Computed values

- amorphous InGaZnO$_{4}$ slab bearing 6.9 OH per square nanometer of surface, band of the bend of OH bonded to Ga and W (mixed with the symmetric Ga-O stretch of OH bonded to Ga and W; the 2nd highest in wavenumber of 3 such; one mode per cell) at the reacting site after the step O-WF5* + H2O → O-WF4(OH)* + HF (earlier: WF6 binds at O-H and loses F as HF), 1.2 nm² cell: PBEsol (remark: such values missed their lab check in r2SCAN+rVV10; one small patch, and a learned potential made the glass; the product may have lower forms) ν̃_harm 682 cm-1
- c-boron arsenide, Ni on the B site ($\mathrm{Ni_{B}}$), net spin 3 μB at charge 0 and 2 μB at charge -1: HISS (remark: this method missed its lab check) (0/-) CTL above the VBM 0.58 eV, (0/-) CTL below the CBM 1.57 eV
- SiH$_{2}$I$_{2}$ on Si$_{0.5}$Ge$_{0.5}$(100) where every dimer has OH on its Si atom and H on its Ge atom, these alternating sides along the row, coverage 0.82 per nm², reacted: split into SiH2I (on Ge) and I (on Si), 1 I-Si bond opened: rev-vdW-DF2//r²SCAN+rVV10 (remark: not checked against measurements; one random arrangement of the alloy; other products may be lower) reaction energy for chemisorption from the gas, with reaction at the surface (negative = exothermic) -0.67 eV
- amorphous In-Zn oxide (In:Zn = 1:1), O atom (bonded to 4 In; 2.96 Å from the defect) at interstitial H (charge +1; as a hydroxyl; nearest metals Zn at 2.5 Å, In at 2.6 Å, In at 2.6 Å, In at 2.7 Å and In at 3.1 Å): r2SCAN (remark: not checked against measurements; a learned potential made the glass; includes a lasting rearrangement of the glass; without the cell's charged background, about 0.2 eV higher per unit of positive charge; with the core hole its sign may differ) O 1s BE shift (initial state only) vs. mean O BE of the defect-free film 0.37 eV, change in the atom's initial-state O 1s binding energy on introducing the defect 0.11 eV
- Mo(NH$_{3}$)I$_{2}$* → MoI$_{2}$* + NH$_{3}$* on the Mo/N-terminated β-Mo$_{2}$N(001) surface: harmonic transition-state theory on r²SCAN+rVV10//rev-vdW-DF2 (remark: the same calculation in rev-vdW-DF2 missed its lab check on barriers; the barrier may be far too high, as the path may not begin at the reactant's lowest pose) log₁₀ of the forward rate constant k$_{f}$ (s⁻¹) at 200 °C 6.3, log₁₀ of the forward rate constant k$_{f}$ (s⁻¹) at 300 °C 7.6, log₁₀ of the forward rate constant k$_{f}$ (s⁻¹) at 400 °C 8.5
- outward O diffusion at stepped Rh(211), the most weakly bound atom of an adsorbed layer of 9.9 O atoms/nm² (7 per cell), with the others left on the surface, from its most stable site up to 2.15 Å deep to that on the surface: RPBE + harmonic transition-state theory on rescaled rev-vdW-DF2 geometries and vibrations (remark: not checked against measurements; metastable, as a structure with another adatom moved lies lower; rough, as the saddle is mainly a motion of other atoms; the saddle leads to a state with another adatom moved; almost no barrier, so only a formal rate) log₁₀(k/s⁻¹) at 200 °C 13.0, log₁₀(k/s⁻¹) at 300 °C 13.1, log₁₀(k/s⁻¹) at 400 °C 13.1
- single niobium atom substituted into the copper lattice 3.7 Å beneath the (110) face: r²SCAN+rVV10 on rescaled rev-vdW-DF2 geometries (remark: the same calculation in rev-vdW-DF2 missed its lab check on pure metals) substitutional formation energy E$_{form}$ (Nb supplied by solid niobium, Cu removed to solid copper) 1.32 eV
- near-interfacial V_O in an amorphous Y$_{2}$O$_{3}$/SiO$_{2}$ bilayer, both layers amorphous, 0.7 Å into the amorphous Y2O3 from interface 1, total charge 0, reaction: the O vacancy + H2 → 2 H on its cations: RPBE (remark: one path at one site in one model; the H2 is bound to the site; not checked against measurements) reverse activation energy 1.22 eV
- a free-standing (001) film of 6 cation layers cut from polar orthorhombic (Pca21) ZrO2, polar axis c, with 1 H2O taken up on each face per 27 Å² cell, faces named by its polarization as cut: LDA on r²SCAN+rVV10 geometries (remark: not checked against measurements; the film left that phase as it relaxed, and what it became depends on the search; sensitive to the arrangement of H) E$_{vac}$ at the face with positive polarisation charge referenced to E$_{vac}$ at the face with negative polarisation charge -0.43 eV
- Sn in place of one Si atom 2.1 Å below the Sc-terminated ScSi(010) surface, axes c < a < b: rev-vdW-DF2 (remark: this method missed its lab check on pure metals) energy change on replacing one silicon atom with tin (source: solid α-tin, sink: solid silicon) 0.90 eV
- Cl on O's site in amorphous In-Ga oxide (In:Ga = 1:2), at an O site originally bonded to Ga at 1.82 Å, In at 2.10 Å, In at 2.21 Å: HSE06 (remark: a learned potential made the glass; not checked against measurements; one site in one model) Fermi level, counted upwards from the conduction band minimum, at which the ion takes two electrons and parts into a neutral O vacancy and a distant ion (charge +1) 0.72 eV
- non-crystalline Ga$_{2}$O$_{3}$, Ga atom (bonded to 5 O at 1.89 to 2.07 Å), defect-free, quenched sample 7: r²SCAN with semicore states (remark: such values missed their lab check; a learned potential made the glass) ⁷¹Ga C_Q -18.2 MHz
- threefold-coordinated In atom (two P neighbors, one O neighbor, one dangling bond) near the Al$_{2}$O$_{3}$/In-terminated InP(001) interface, 0.5 Å into the InP from interface 1, the upper cation-terminated (001) face of InP against Al2O3, total charge 0, reaction: In-H → bare In + H in a nearby bond: HSE06 + transition-state theory with a kT/h prefactor (remark: one path at one site in one model; the bonds that change differ from those named; not checked against measurements) log₁₀ of the forward reaction rate (s⁻¹) including zero-point energy at 125 °C -4.6, log₁₀ of the forward reaction rate (s⁻¹) including zero-point energy at 400 °C 2.8, decadic logarithm of the ZPVE-corrected rate constant of the reverse reaction in s⁻¹ at 125 °C 6.1, decadic logarithm of the ZPVE-corrected rate constant of the reverse reaction in s⁻¹ at 400 °C 9.1
- H_i defect in amorphous In-Ta oxide, cation ratio In:Ta = 5:1: DD-PBE0 (remark: a learned potential made the glass; not checked against measurements; single trapped electrons weren't searched, and may be lower in hybrids) standard deviation across defect sites of the +1/-1 thermodynamic transition level (non-hydride configurations excluded at charge -1) 0.20 eV
- glassy SrTiO$_{3}$, reaction Sr-O + H2 → Sr-H + H-O of one molecule with one Sr-O bond, lowest found in a search over such bonds: PBE0-D3(BJ) on r²SCAN+rVV10 geometries (remark: the same calculation in r2SCAN+rVV10 missed its lab check on reaction energies; a learned potential made the glass; the search is unsure in glasses with a metal; reducing the cations instead may be far more favourable; the attacked bond doesn't fully break) E(product) − E(empty glass) − E(free molecule) -0.14 eV
- rock-salt lead(II) selenide, Sb on the Pb site ($\mathrm{Sb_{Pb}}$): HSE06 (remark: a further charge may be stable; this method missed its lab check) most positive stable charge 1 e, minimum stable charge q$_{min}$ 0.00 e
- reactant complex (RC) for the abstraction Al(C$_{2}$H$_{5}$)$_{3}$(g) + H(g) → Al(C$_{2}$H$_{4}$)(C$_{2}$H$_{5}$)$_{2}$(g) + H$_{2}$(g), doublet: PW6B95-D3(BJ)//ωB97X-D3(BJ) (remark: not checked against measurements) enthalpy at 298 K with respect to the infinitely separated reactants -77.7 kJ mol⁻¹
- Mo [Im-3m], cleavage through a sheet of Hf on Mo sites in the (100) plane, 2.52 Hf per nm² or 1 per 4 primitive cells of the plane, neutral cell, cut between atomic planes 1.58 Å apart, with Hf in the crystal before cleaving: r2SCAN (remark: r2SCAN probably overstates the clean faces' magnetism) QTAIM atomic charge q(Hf) 1.14 e, d$_{min}$(Hf-Mo) 2.774 Å, expansion perpendicular to the sheet 0.06 Å
- tantalum monocarbide [Fm$\bar{3}$m, cubic], one S atom captured by the Ta monovacancy, S next to 5 Ta and 6 C, host C displaced off the lattice sites: RPBE on rescaled r²SCAN geometries (remark: not checked against measurements; the small cell strains the interstitial, raising its energy) binding energy of interstitial sulfur to the vacancy excluding ZPE (positive for attraction) 4.27 eV, vacancy trap binding energy for the sulfur interstitial (attraction positive, r2SCAN ZPVE included) 4.27 eV
- zinc(II) oxide, vacancy–Ag defect pair ($\mathrm{Va_{Zn}}$–$\mathrm{Ag_{Zn}}$), charge -2, spin 1/2, about Cs symmetry, nucleus: Zn with 4 O at 1.89 to 1.99 Å, 3.19 Å from the atom with the most spin, mean of 2 alike: HSE06 C$_{Q}$(⁶⁷Zn) -11.8 MHz, quadrupolar asymmetry parameter η$_{Q}$ 0.31, spin density integrated over the atom's Voronoi cell 0.003 electrons, local s-channel spin population (PAW-sphere projection) -0.002 electrons, PAW-sphere p spin population of the atom -0.002 electrons, d contribution to the site's PAW-sphere spin magnetisation 0.006 electrons
- bare AlN(10-10), band of the C-H stretch of CH3 bonded to N (the highest in wavenumber of 6 such; one mode per cell) at the reacting site after the step Hf(NMe2)4 → Hf(NMe2)3* + NMe2*, 0.9 nm² cell: rev-vdW-DF2 (remark: the product may have lower forms) bond length averaged over the stretching bonds 1.090 Å
- dissociation of adsorbed N$_{2}$H$_{4}$ into 2 adsorbed NH$_{2}$ on Ru(0001) with 5.9 preadsorbed C$_{2}$H$_{5}$ per nm², 1.02 nm² cell: RPBE//rev-vdW-DF2 (remark: any barrier to entering the layer is left out) transition-state energy relative to the gas-phase reactant 1.01 eV
- Th diffusion along the coherent interface of Ir(111) with Ru(0001), matched at 1:1 surface cells, rotated by 0°, Ru strained by 0.5% and 0.5%: PBEsol (remark: the same calculation in r2SCAN missed its lab check; an idealized interface) Arrhenius activation energy for diffusion along [$\bar{1}$01], including any point-defect formation term 3.45 eV, Arrhenius activation energy for diffusion along [1$\bar{2}$1], including any point-defect formation term 3.45 eV, minimum activation energy over directions, referenced to bulk diffusion 0.07 eV, lowest grain-boundary diffusion activation energy relative to bulk, including the segregation energy 0.04 eV
- reaction Al(CH3)2Cl* → Al(CH3)2* + Cl* on Al-terminated RuAl(100) precovered with 1.9 tmm per nm², 1.07 nm² cell, tmm: trimethylenemethane: rev-vdW-DF2 (remark: the barrier may be too high, as the path starts above the reactants' lowest state; the program warned about an electronic state) d$_{TS}$(Al-Cl), breaking bond 3.02 Å, ν$_{imag}$ of the transition state (magnitude, slab frozen) 58 cm-1, net Bader charge of the adsorbate at the transition state -0.37 e, ΔZPE‡ (forward) 0.02 eV
- tungsten carbide [P$\bar{6}$m2, hexagonal], $\mathrm{Br_{i}}$ migration, at rest Br takes a site of C and pushes that atom out, in the slowest direction, along [001]: RPBE + harmonic transition-state theory on rescaled r²SCAN geometries and vibrations (remark: not checked against measurements; the small cell strains the interstitial, raising its energy; the small cell strains the saddle, raising its energy; one saddle of the network is mostly a move of host atoms, with an assumed prefactor; a lower path may have been missed; most of the impurity would be trapped at vacancies, so a measured diffusivity would be lower) base-10 logarithm of the diffusivity D (m²/s) at 100 °C -89.5, base-10 logarithm of the diffusivity D (m²/s) at 400 °C -52.8, base-10 logarithm of the diffusivity D (m²/s) at 800 °C -35.8, diffusion activation energy Q (from the slope of the Arrhenius plot at 400 °C) 6.09 eV, log₁₀ of the diffusivity prefactor in m²/s at 400 °C -7.2
- Ti–N bond scission by HF(aq) in the TiF$_{3}$-NHTi(OH)$_{3}$ cluster model of an oxidized Ti nitride surface, 3 further explicit waters, etchant at 1 mol/L, a path on which the metal first binds the new group: r²SCAN-D4/SMD//B3LYP-D4 (remark: this method missed its lab check; the metal has fewer neighbors than in many solids, so may react far more easily than its film; the metal may hold too few waters; ωB97M-V's barriers on metals are below measured ones; forms with a further bridge, which can be much lower, were left out) Gibbs free energy barrier at 25 °C (largest rise from the reactants or any preceding minimum) 33.9 kJ mol⁻¹, log10 of the Eyring rate constant per bond (s⁻¹) at 25 °C and 1 M etchant 6.9
- Sc$_{2}$Al intermetallic [P6$_{3}$/mmc, hexagonal], random distribution of Sc on the Al sublattice, 5.9 per 100 lattice sites, or 18% of the Al sites: PBEsol N(E$_{F}$) 1.2 states/(eV atom)
- 6-layer WSe$_{2}$ with the layer registry AbA/BcB/CaC/BcB/AbA/BcB, sites lettered from the bottom, anions in capitals: LDA (remark: not checked against measurements) site-averaged electrostatic potential difference φ_2 − φ_1 (layers indexed bottom to top) -52.4 mV, site-averaged electrostatic potential difference φ_3 − φ_2 (layers indexed bottom to top) -63.1 mV, site-averaged electrostatic potential difference φ_4 − φ_3 (layers indexed bottom to top) 62.5 mV, site-averaged electrostatic potential difference φ_5 − φ_4 (layers indexed bottom to top) 63.9 mV, site-averaged electrostatic potential difference φ_6 − φ_5 (layers indexed bottom to top) -76.4 mV
- an extra Co atom in amorphous In2O3, charge +3, Fermi level at mid-gap, mean over cells' lowest sites: r2SCAN (remark: not checked against measurements; a learned potential made the glass) formation energy in the Co-rich limit (bulk Co reference) -2.68 eV, insertion energy relative to an isolated Co atom -7.30 eV
- HF$_{2}$⁻ attack on a Zr(OH)$_{3}$-OZr(OH)$_{3}$ cluster representing ZrO$_{2}$ with Zr–O bond rupture in aqueous medium, 6 further explicit waters, etchant at 1 mol/L, an alternative to the lowest path found, a path on which the metal first binds the new group: ωB97M-V/C-PCM//B3LYP-D4 (remark: this method missed its lab check; the metal has fewer neighbors than in many solids, so may react far more easily than its film; the metal may hold too few waters; ωB97M-V's barriers on metals are below measured ones; forms with a further bridge, which can be much lower, were left out) Gibbs free energy barrier at 25 °C (largest rise from the reactants or any preceding minimum) 54.6 kJ mol⁻¹
- product adduct of the vapor-phase abstraction step Ga(C$_{2}$H$_{5}$)$_{3}$ + NH$_{2}$ → Ga(CH$_{3}$CH)(C$_{2}$H$_{5}$)$_{2}$ + NH$_{3}$, doublet: PBE0-D3(BJ)//ωB97X-D3(BJ) (remark: not checked against measurements) enthalpy at 298 K with respect to the infinitely separated reactants -119.4 kJ mol⁻¹
- α-stannous oxide, Y–Y defect pair ($\mathrm{Y_{Sn}}$–$\mathrm{Y_{Sn}}$), charge 0: r2SCAN (remark: such values missed their lab check) O 1s BE(defective) − BE(pristine), initial state only, single atom, higher-valued of 2 kinds of site at 4.2 Å from the defect centre -0.11 eV, O 1s binding energy shift relative to defect-free bulk in the initial-state approximation (single atom 4.3 Å from the defect centre) -0.16 eV, O 1s binding energy shift relative to defect-free bulk in the initial-state approximation (single atom 4.9 Å from the defect centre) -0.12 eV